According to r2SCAN meta-GGA, orthorhombic PtRb2BrCl2I (Amm2) has an E_form of -1.45 eV atom⁻¹.
According to PET-MAD-S 1.6 (machine-learned potential), trigonal PtAgCsF6 (P312) (remark: without LO-TO splitting) has an ω_max(Γ) of 585 1/cm.
According to HSE06 hybrid DFT, monoclinic VNbZnO6 (Cm) has an E_form of -2.36 eV atom⁻¹.
According to r²SCAN+SOC, Au2SnSb2 (R-3m) has a DOS near EF (about ±0.2 eV) of 0.436 states/eV per atom.
According to r²SCAN+rVV10, rhombohedral Zr4Te3SeH4I4 (R3m) has an E_form of -1.11 eV atom⁻¹.
According to DFT (PBEsol), BaPdSn2 (Pnma) has an average volume per atom of 26.0 Å3/atom.
At the r2SCAN meta-GGA level, Zr6RuCd2 (P-62m) shows a density ρ of 7.434 g/cm³, an avg. NN distance rNN of 2.873 Å, an a of 8.243 Å, a lattice constant c of 3.315 Å and an average of the 9 shortest interatomic distances from the Cd site of 3.078 Å.
According to evGW@r²SCAN, cubic strontium titanium trioxide (Pm-3m) (+2.4% (111) biaxial strain, out-of-plane dimension fixed) has a computed minimum direct band gap of 4.380 eV. As measured, unstrained SrTiO3 (Pm-3m) has a smallest direct gap of 3.74 eV (photoelectrolysis quantum efficiency).